DFT results

crystal; space group; theory; Ba-5d N(E_F) per eV per Ba atom; In-5s N(E_F) per eV per In atom; In-5p N(E_F) per eV per In atom
Ba2Mg12In7; #147; r²SCAN; 0.55; 0.039; 0.94